Computed values

| Compound | Functional | Remark | Forward barrier E_a,fwd, referenced to the adsorbed reactant [eV] |
|---|---|---|---|
| the reaction CH3C(CH2)(CH3)N* → CH3C(CH3)N* + CH2* on Mo(110) | rev-vdW-DF2 | this method missed its lab check | 0.54 |
| the reaction RuO(OH)* → RuO2* + H* on Ru(0001) | r2SCAN+rVV10//rev-vdW-DF2 | the same calculation in rev-vdW-DF2 missed its lab check | 1.11 |